GGA-PBE predicts that In2NP [P-6m2] has a mean Fermi velocity ⟨vF⟩ of 2.245 10⁵ m/s.

LDA gives MnAs [P63/mmc] (started as wurtzite) (remark: not the ground state; doubtful) a mean Fermi velocity ⟨vF⟩ of 3.277 10⁵ m/s.